Relaxed structures from a DFT study of the aqueous equilibrium [Co(C3H2O4)(H2O)4]⁺ + C3H2O4²⁻ ⇌ [Co(C3H2O4)2(H2O)2]⁻ + 2 H2O; ligand, in any protonation state: malonate

They can include metastable forms and fragments. Learned potentials proposed many of the starting structures.

A dissolved species (6 C, 1 Co, 8 H and 10 O atoms, charge -1, singlet), relaxed in B3LYP-D4 in a continuum of water:
25
pbc="F F F"
Co 0.209 -0.483 -0.68
O -1.48 -1.332 -0.678
C -2.517 -0.922 -0.022
O -3.586 -1.543 -0.053
C -2.393 0.335 0.824
C -1.603 1.481 0.218
O -0.502 1.223 -0.415
O -1.997 2.646 0.351
H -1.866 0.042 1.749
H -3.39 0.688 1.106
O 1.945 0.238 -0.88
C 2.605 0.85 0.048
O 3.739 1.301 -0.158
C 1.949 1.04 1.406
C 1.167 -0.142 1.95
O 0.42 -0.828 1.145
O 1.227 -0.425 3.153
H 1.231 1.871 1.295
H 2.703 1.346 2.139
O 1.004 -2.262 -1.035
O -0.014 -0.247 -2.628
H 0.308 -2.909 -1.248
H -0.945 -0.39 -2.876
H 1.592 -2.244 -1.809
H 0.191 0.665 -2.9

A dissolved species (6 C, 1 Co, 10 H and 11 O atoms, charge -1, singlet), relaxed in B3LYP-D4 in a continuum of water:
28
pbc="F F F"
Co -0.956 0.587 -0.073
O -1.383 0.583 1.748
C -1.36 -0.46 2.521
O -1.657 -0.37 3.716
C -0.929 -1.793 1.936
C -1.457 -2.125 0.551
O -1.489 -1.193 -0.348
O -1.825 -3.276 0.287
H 0.171 -1.76 1.853
H -1.189 -2.598 2.631
O 1.706 -0.377 -2.645
C 2.808 -0.645 -2.072
O 3.76 -1.249 -2.612
C 3.014 -0.211 -0.6
C 1.872 0.65 -0.131
O 0.814 -0.009 0.204
O 1.951 1.895 -0.159
H 3.967 0.329 -0.522
H 3.076 -1.128 0.005
O -0.567 0.671 -1.981
O -2.802 1.131 -0.472
O -0.514 2.474 0.093
H -0.542 1.586 -2.307
H 0.345 0.267 -2.203
H -3.303 0.364 -0.802
H -3.26 1.403 0.344
H -0.754 2.784 0.983
H 0.501 2.47 0.055

A dissolved species (6 C, 1 Co, 8 H and 10 O atoms, charge -1, singlet), relaxed in B3LYP-D4 in a continuum of water:
25
pbc="F F F"
Co 0.104 -0.435 -0.733
O -1.605 -1.24 -0.699
C -2.619 -0.8 -0.027
O -3.709 -1.385 -0.049
C -2.443 0.444 0.828
C -1.633 1.574 0.218
O -0.559 1.29 -0.449
O -1.986 2.748 0.379
H -1.908 0.127 1.74
H -3.425 0.823 1.132
O 1.856 0.239 -0.966
C 2.55 0.836 -0.052
O 3.688 1.262 -0.284
C 1.928 1.036 1.319
C 1.13 -0.131 1.875
O 0.342 -0.79 1.084
O 1.215 -0.427 3.072
H 1.227 1.883 1.226
H 2.704 1.321 2.037
O 0.834 -2.222 -1.153
O -0.165 -0.141 -2.673
H 1.807 -2.201 -1.117
H 0.69 -0.027 -3.124
H 0.564 -2.878 -0.486
H -0.587 -0.907 -3.098

A dissolved species (6 C, 1 Co, 8 H and 10 O atoms, charge -1, singlet), relaxed in B3LYP-D4 in a continuum of water:
25
pbc="F F F"
Co 0.368 -0.491 0.53
O 0.259 -0.477 -1.335
C -0.837 -0.585 -2.018
O -0.818 -0.546 -3.254
C -2.156 -0.731 -1.281
C -2.158 -1.64 -0.063
O -1.148 -1.598 0.744
O -3.124 -2.382 0.153
H -2.431 0.276 -0.923
H -2.931 -1.057 -1.983
O 1.996 0.466 0.477
C 2.136 1.671 0.027
O 3.241 2.227 0.009
C 0.914 2.393 -0.516
C -0.38 2.214 0.257
O -0.683 1.042 0.72
O -1.144 3.173 0.417
H 1.133 3.461 -0.616
H 0.735 1.991 -1.529
O 0.556 -0.521 2.5
O 1.446 -2.145 0.389
H 1.479 -0.642 2.782
H 0.06 -1.262 2.889
H 1.118 -2.851 0.972
H 2.369 -1.988 0.652

A dissolved species (6 C, 1 Co, 8 H and 10 O atoms, charge -1, quintet), relaxed in B3LYP-D4 in a continuum of water:
25
pbc="F F F"
Co 0.414 -0.547 0.589
O 0.224 -0.69 -1.388
C -0.874 -0.674 -2.064
O -0.89 -0.582 -3.299
C -2.188 -0.751 -1.295
C -2.199 -1.686 -0.097
O -1.202 -1.605 0.732
O -3.138 -2.465 0.088
H -2.377 0.264 -0.904
H -3.004 -1.01 -1.979
O 2.018 0.526 0.427
C 2.145 1.751 0.011
O 3.231 2.336 0.031
C 0.905 2.432 -0.543
C -0.362 2.289 0.293
O -0.586 1.154 0.863
O -1.142 3.245 0.392
H 1.111 3.492 -0.726
H 0.689 1.952 -1.514
O 0.623 -0.67 2.693
O 1.63 -2.277 0.536
H 0.647 -1.569 3.061
H -0.088 -0.211 3.169
H 2.309 -2.327 1.23
H 2.108 -2.378 -0.305

A dissolved species (6 C, 1 Co, 6 H and 9 O atoms, charge -1, quintet), relaxed in B3LYP-D4 in a continuum of water:
22
pbc="F F F"
Co -0.122 0.595 -0.593
O 1.796 1.055 -0.769
C 2.695 0.908 0.15
O 3.901 1.058 -0.068
C 2.219 0.511 1.546
C 0.942 1.182 2.017
O -0.094 1.136 1.211
O 0.858 1.71 3.121
H 2.011 -0.574 1.505
H 3.018 0.68 2.275
O 0.118 -1.216 -1.048
C -0.722 -2.208 -0.854
O -0.526 -3.307 -1.361
C -1.906 -1.944 0.056
C -2.731 -0.705 -0.286
O -2.089 0.358 -0.649
O -3.961 -0.741 -0.193
H -1.498 -1.775 1.07
H -2.553 -2.827 0.088
O -0.42 1.985 -2.028
H 0.306 2.183 -2.644
H -1.241 1.937 -2.547

A dissolved species (6 C, 1 Co, 8 H and 10 O atoms, charge -1, quintet), relaxed in B3LYP-D4 in a continuum of water:
25
pbc="F F F"
Co 0.384 1.042 0.011
O -1.029 -0.384 -0.068
C -2.291 -0.178 -0.318
O -3.125 -1.083 -0.266
C -2.714 1.243 -0.659
C -1.814 1.963 -1.654
O -0.541 2 -1.388
O -2.288 2.514 -2.648
H -2.676 1.819 0.283
H -3.747 1.241 -1.021
O 1.748 -0.227 -0.565
C 2.112 -1.416 -0.219
O 2.846 -2.117 -0.924
C 1.627 -1.962 1.13
C 0.706 -3.153 0.933
O -0.494 -2.908 0.431
O 1.034 -4.297 1.206
H 2.505 -2.3 1.693
H 1.101 -1.188 1.704
O 0.182 1.454 1.748
O 1.932 2.473 -0.263
H -0.679 -1.931 0.256
H 0.795 2.123 2.099
H 2.733 2.071 -0.642
H 1.694 3.203 -0.859

A dissolved species (6 C, 1 Co, 8 H and 10 O atoms, charge -1, quintet), relaxed in B3LYP-D4 in a continuum of water:
25
pbc="F F F"
Co -0.455 -0.26 -0.737
O 1.139 0.014 -1.801
C 2.179 0.751 -1.543
O 3.088 0.904 -2.362
C 2.255 1.391 -0.167
C 0.989 2.096 0.308
O -0.147 1.553 0.029
O 1.079 3.148 0.954
H 3.103 2.083 -0.123
H 2.441 0.573 0.552
O 0.547 -1.325 0.617
C 0.37 -1.317 1.895
O 1.161 -1.863 2.676
C -0.851 -0.588 2.445
C -2.126 -0.723 1.629
O -2.036 -0.531 0.346
O -3.203 -0.973 2.175
H -0.593 0.486 2.451
H -1.034 -0.9 3.478
O -1.674 0.649 -2.206
O -0.796 -2.06 -1.798
H -2.067 1.483 -1.9
H -2.418 0.111 -2.528
H -0.835 -1.971 -2.766
H -0.115 -2.732 -1.625

A dissolved species (6 C, 1 Co, 6 H and 9 O atoms, charge -1, quintet), relaxed in B3LYP-D4 in a continuum of water:
22
pbc="F F F"
Co 0.456 0.547 0.431
O 0.29 -1.249 0.97
C 0.828 -2.311 0.414
O 0.804 -3.399 0.98
C 1.428 -2.142 -0.969
C 2.415 -0.987 -1.125
O 2.145 0.119 -0.511
O 3.416 -1.128 -1.833
H 0.587 -1.926 -1.654
H 1.896 -3.079 -1.288
O -1.048 1.178 1.553
C -2.297 1.172 1.219
O -3.203 1.421 2.021
C -2.64 0.818 -0.226
C -1.706 1.383 -1.279
O -0.419 1.181 -1.111
O -2.127 1.969 -2.271
H -3.671 1.113 -0.449
H -2.572 -0.283 -0.3
O 1.581 1.839 1.502
H 2.543 1.696 1.525
H 1.294 2.066 2.403

A dissolved species (6 C, 1 Co, 10 H and 11 O atoms, charge -1, quintet), relaxed in B3LYP-D4 in a continuum of water:
28
pbc="F F F"
Co -0.148 0.131 0.975
O 3.33 2.193 -2.569
C 2.728 1.62 -1.67
O 2.981 1.913 -0.409
C 1.661 0.573 -1.955
C 0.257 1.182 -1.835
O -0.292 1.231 -0.669
O -0.291 1.639 -2.846
H 1.802 0.218 -2.981
H 1.765 -0.261 -1.251
O 0.137 -1.608 0.048
C -0.655 -2.218 -0.764
O -0.32 -3.252 -1.361
C -2.036 -1.622 -1.008
C -2.752 -1.052 0.208
O -2.071 -0.311 1.022
O -3.957 -1.273 0.374
H -2.674 -2.363 -1.5
H -1.894 -0.781 -1.709
O -0.083 -0.898 2.899
O 1.619 0.607 1.301
O -0.852 1.865 2.082
H 0.425 -1.725 2.854
H -1.792 1.745 2.299
H 2.055 0.279 2.103
H 2.44 1.371 0.272
H -0.981 -1.167 3.153
H -0.404 1.964 2.938

A dissolved species with 12 outer waters (6 C, 1 Co, 32 H and 22 O atoms, charge -1, singlet), relaxed in B3LYP-D4 in a continuum of water:
61
pbc="F F F"
Co 0.313 -0.506 -0.204
O -0.246 -0.431 -2.003
C -1.472 -0.493 -2.41
O -1.754 -0.479 -3.616
C -2.592 -0.538 -1.39
C -2.367 -1.345 -0.127
O -1.181 -1.542 0.316
O -3.363 -1.792 0.479
H -2.78 0.501 -1.07
H -3.51 -0.887 -1.877
O 1.866 0.475 -0.618
C 1.906 1.706 -0.966
O 3.004 2.28 -1.124
C 0.616 2.456 -1.229
C -0.526 2.206 -0.26
O -0.657 1.034 0.271
O -1.329 3.114 -0.011
H 0.811 3.532 -1.286
H 0.26 2.133 -2.222
O 1.026 -0.606 1.619
O 1.307 -2.132 -0.632
H 1.977 -0.881 1.539
H 0.58 -1.316 2.17
H 0.935 -2.911 -0.116
H 2.217 -2.013 -0.262
O 3.256 4.933 -1.859
H 4.21 5.064 -1.962
H 3.16 3.986 -1.603
O -2.67 -1.612 3.194
H -2.982 -1.826 2.286
H -2.457 -0.648 3.13
O -0.151 -2.518 3.039
H -1.102 -2.234 3.162
H 0.2 -2.695 3.925
O 0.801 1.687 3.348
H -0.176 1.654 3.351
H 1.026 0.959 2.736
O 2.048 -0.452 -3.667
H 1.281 -0.433 -3.055
H 2.59 -1.191 -3.351
O -5.224 0.33 0.652
H -4.657 -0.471 0.608
H -5.836 0.159 1.384
O 3.492 -1.465 0.884
H 4.081 -0.742 0.539
H 4.059 -2.076 1.377
O 4.981 0.603 -0.09
H 5.57 0.332 -0.81
H 4.321 1.205 -0.513
O -1.909 0.999 2.776
H -1.468 0.884 1.906
H -2.646 1.609 2.545
O -3.732 2.599 1.413
H -4.221 1.825 1.055
H -2.956 2.732 0.825
O 0.371 -4.126 0.852
H 1.061 -4.769 1.074
H 0.174 -3.652 1.696
O 0.111 -0.797 -5.679
H -0.581 -0.68 -4.991
H 0.933 -0.74 -5.15

A dissolved species with 12 outer waters (6 C, 1 Co, 32 H and 22 O atoms, charge -1, singlet), relaxed in B3LYP-D4 in a continuum of water:
61
pbc="F F F"
Co 0.008 -0.11 -0.054
O 0.069 -0.193 -1.939
C -0.947 -0.386 -2.711
O -0.809 -0.418 -3.943
C -2.328 -0.54 -2.098
C -2.42 -1.366 -0.829
O -1.497 -1.258 0.06
O -3.398 -2.114 -0.652
H -2.672 0.475 -1.836
H -3.02 -0.94 -2.846
O 1.586 0.909 -0.008
C 1.735 2.108 -0.437
O 2.809 2.715 -0.272
C 0.587 2.769 -1.177
C -0.784 2.574 -0.556
O -1.11 1.419 -0.089
O -1.585 3.525 -0.525
H 0.787 3.838 -1.3
H 0.549 2.31 -2.179
O 0.013 0.025 1.879
O 1.109 -1.707 -0.03
H 0.886 -0.244 2.284
H -0.724 -0.462 2.335
H 0.829 -2.33 0.687
H 2.096 -1.545 0.026
O -0.262 -3.32 1.627
H -0.245 -3.116 2.574
H -0.997 -2.778 1.276
O -2.894 -0.876 -5.7
H -2.154 -0.706 -5.07
H -2.533 -0.647 -6.569
O 2.788 -0.51 -2.745
H 3.183 -0.784 -1.892
H 1.842 -0.378 -2.532
O -0.964 6.108 -1.305
H -1.168 5.184 -1.03
H -1.511 6.659 -0.726
O 4.207 0.956 1.373
H 5.061 1.308 1.666
H 3.793 1.652 0.804
O -3.572 -2.988 1.948
H -3.151 -3.86 2.001
H -3.5 -2.728 0.994
O 3.718 -1.302 -0.172
H 4.02 -0.548 0.383
H 4.294 -2.071 0.048
O -2.146 -1.003 3.121
H -2.194 -1.065 4.086
H -2.637 -1.789 2.761
O 2.403 -0.498 2.936
H 3.052 0.044 2.431
H 2.672 -1.416 2.774
O -3.386 0.97 1.536
H -2.647 1.1 0.906
H -3.022 0.337 2.191
O -3.317 3.762 1.718
H -3.449 2.799 1.855
H -2.739 3.775 0.928
O 5.283 -3.512 0.378
H 4.742 -4.317 0.36
H 5.659 -3.496 1.273
